r2SCAN0 predicts that AlGeTaO6 (space group P42nm) (+3% uniaxial strain parallel to [001]) has a calculated band gap of 4.7 eV.
hybrid DFT (HSE06) gives tetragonal Rb<sub>2</sub>NiF<sub>4</sub> (space group I4/mmm, tetragonal) (uud state) a calculated band gap of 5.4 eV.
HSE06+D3 predicts that monoclinic Sr<sub>2</sub>CaBr<sub>6</sub> (space group C2/m, monoclinic) has a calculated band gap of 5.5 eV.
HSE06+D3(BJ) predicts that trigonal W<sub>3</sub>TaS<sub>2</sub>Se<sub>4</sub>Te<sub>2</sub> (space group P3m1, trigonal) (P3m1 ordering, 0% unlike pairs) has a calculated band gap of 0.0 eV.
MN12-SX gives Al4ZrGeS10 (space group Amm2) (+1% biaxial strain in the (100) plane) a calculated band gap of 1.2 eV.
HSE06+D3(BJ) gives CH4N2O (space group P21212) a calculated band gap of 6.8 eV.
hybrid DFT (HSE06) gives Au2GaPb2 (space group Cmc21) (-1.5% uniaxial strain along [100]) a calculated band gap of 0.0 eV.
GW (G0W0@r2SCAN) gives rhombohedral AgLi<sub>2</sub>InF<sub>6</sub> (space group R3, rhombohedral) a calculated band gap of 5.4 eV.